| Compound | Symmetry | Functional | Formation energy [eV/atom] | observed |
|---|---|---|---|---|
| Na₂Al₂Si₃O₁₀·2H₂O | Fdd2, orthorhombic | r²SCAN | -2.50 | formation enthalpy = -5728 kJ/mol for Na2Al2Si3O10(H2O)2 (natrolite, 298 K) |